Calculated properties

Compound; Case; Theory; Remark; Density of atomic contacts across the interface between film-side Ga and electrode-side Pt [per nm²]; Shortest Ga(film)–Pt(electrode) distance [Å]; Interatomic distance averaged over Ga(film)···Pt(electrode) contacts [Å]
Pt(111)/wz-Al₀.₆₇Sc₀.₃₃N(0001)/Pt(111) heterostructure under short-circuit conditions; 8 cation planes thick, ordered alloy with zigzag chains of the rarer cation, fcc Pt strained to fit the film, abrupt single-domain model, with Ga in place of all the outermost cations at its top interface, polarized toward the top interface, at the interface that the polarization points toward; r2SCAN+rVV10; not checked against measurements; 21.7; 2.50; 2.77